DFT results

At the DFT-PBE level, the (10-11) face of lithium zirconium nitride (Li2ZrN2) (P-3m1) (7.5 Å film) shows an ionisation energy of 3.44 eV.